MACE-MPA-0 (machine-learned potential) gives BaZrPb2O6 (P4mm) an enthalpy of formation of -2.19 eV/atom.
r2SCAN meta-GGA gives InBa₅ (P4/mmm) an enthalpy of formation of -0.17 eV/atom.
BEEF-vdW gives Al₈Cu₃NiRu₄ (Amm2) (remark: doubtful: it includes the strain energy of another functional's geometry) an enthalpy of formation of -0.55 eV/atom.
r2SCAN+rVV10 gives GaAlNi₆Si₄ (P6/mmm) an enthalpy of formation of -0.48 eV/atom.
MACE-MPA-0 (machine-learned potential) predicts that CoFe₄Mn₄ (I4/mmm) has an enthalpy of formation of 0.05 eV/atom.
HSE06 hybrid DFT gives Ga₃InN₃Sb (Cm) an enthalpy of formation of -0.03 eV/atom.
r2SCAN meta-GGA predicts that K₄Au₂PBi (Amm2) has an enthalpy of formation of -0.55 eV/atom.
r2SCAN meta-GGA predicts that Sn₂AuSr (Cmcm) has an enthalpy of formation of -0.61 eV/atom.